crystal	symmetry	method	heat of formation [eV per atom]
NaMgSb	#129	PBEsol	-0.51
B<sub>3</sub>GaP<sub>4</sub>	#156	r2SCAN+D4+SOC	-0.29
NaCuHgSiSSe<sub>3</sub>	#1	r2SCAN	-0.58
ScAgTe<sub>2</sub>	#160	r2SCAN	-0.94